Computed values

formula & symmetry & functional & volume-normalised absorption cross-section of a small spherical particle in water over 400–700 nm [μm²/μm³] & volume-normalised absorption cross-section of a small spherical particle in water over 700–1350 nm [μm²/μm³] \\
\hline
tetragonal intermetallic LaMgPdSn$_2$ & #119 & r²SCAN & 17 & 6.2 \\
YTiB4 & P6/mmm & r²SCAN & 14 & 9.0 \\
Mg4PdGa & C2/c & r²SCAN & 13 & 2.8 \\
tetragonal intermetallic La$_2$PdAu$_3$In$_4$ & #115 & r²SCAN & 22 & 6.2 \\
monoclinic rhodium monotelluride & #14 & r²SCAN & 15 & 4.5 \\
tetragonal intermetallic Na$_3$Hg$_2$ & #136 & r²SCAN & 48 & 4.6 \\
Ta6WAl & Pm-3 & r²SCAN & 13 & 3.3 \\
rhombohedral intermetallic BaMgPdAl & #160 & r²SCAN & 36 & 5.8 \\